Calculated properties

r2SCAN+U run on NiMn15O32 (R-3m) finished: number of 3d electrons per nickel atom in filled states = 8.0, occupied Ni 3d band center relative to the valence band maximum = -3.58 eV, number of 3d electrons per manganese atom in filled states = 4.8, occupied Mn 3d band center relative to the valence band maximum = -3.65 eV, number of 2p electrons per oxygen atom in filled states = 4.8, occupied O 2p band center relative to the valence band maximum = -2.65 eV
r2SCAN+rVV10 shifted to the HSE06 gap run on CuAu3Te2 (R-3m) finished: zero-frequency electronic refractive index = 3.27, electronic contribution to the dielectric constant = 10.7, refractive index at 589 nm = 3.93, Δn (long-wavelength limit) = 0.210, birefringence at a wavelength of 589 nm = 0.231, threshold energy for direct absorption of 1 per micrometer = 1.75 eV
r²SCAN run on Sc4NiGe3 (Pmm2) finished: number of 3d electrons per scandium atom in filled states = 1.9, barycentre of the filled part of the Sc 3d band referenced to the Fermi energy = -1.75 eV, number of 3d electrons per nickel atom in filled states = 8.9, barycentre of the filled part of the Ni 3d band referenced to the Fermi energy = -1.91 eV, number of 4s electrons per germanium atom in filled states = 1.4, barycentre of the filled part of the Ge 4s band referenced to the Fermi energy = -8.91 eV
r²SCAN run on Ca2MgAu2Al3 (Cm) finished: imaginary part of the dielectric constant due to interband transitions at 0.5 eV = 60, imaginary part of the dielectric constant due to interband transitions at 0.75 eV = 42, imaginary part of the dielectric constant due to interband transitions at 1 eV = 26, imaginary part of the dielectric constant due to interband transitions at 1.25 eV = 19, imaginary part of the dielectric constant due to interband transitions at 1.5 eV = 16, imaginary part of the dielectric constant due to interband transitions at 2 eV = 17
r²SCAN run on Hf3PtCu2 (P-3m1) finished: Fermi-level density of states = 0.84 per eV per atom
r²SCAN run on Sc3NiIr2Sn3 (P-62m), 119Sn Mössbauer spectrum finished: chemical isomer shift of tin relative to SnO2 or CaSnO3 = 1.61 mm/s, tin quadrupole splitting Δ = -1.02 mm/s, Sn-site Vzz = 11.5 ×10²¹ V/m², EFG asymmetry (Sn) = 0.69
r²SCAN run on URu3B2 (P6/mmm) finished: real part of the dielectric function at 633 nm = 5.5, imaginary dielectric function ε2(633 nm) = 30
HSE06 run on trirutile-type lithium hexafluoromolybdate(IV) finished: maximum absolute site-projected moment within Mo spheres = 1.10 μ_B
r2SCAN+rVV10 shifted to the HSE06 gap run on Ra2PI (R-3m) finished: theoretical absorption threshold measured from the band-gap energy = 0.04 eV, threshold energy for direct absorption of 10 per micrometer = 2.71 eV, direct optical absorption coefficient α at λ = 589 nm = 3.0 per μm, photovoltaic efficiency limit of a 0.5 μm film from direct optical transitions = 22.7 %
r2SCAN+rVV10 run on C18H20Li2O12 (P-1) finished: shortest H–O bond length = 0.97 angstrom, shortest H–C bond length = 1.09 angstrom, shortest C–O bond length = 1.24 angstrom, nearest-neighbour C–C distance = 1.39 angstrom, shortest Li–O bond length = 1.91 angstrom
r²SCAN run on AlHf3N2 (P63/mmc) finished: imaginary part of the dielectric constant due to interband transitions at 3 eV = 12, imaginary part of the dielectric constant due to interband transitions at 5 eV = 5.5
r²SCAN run on YIrF6 (R-3) finished: average electron effective mass = 1.90 m₀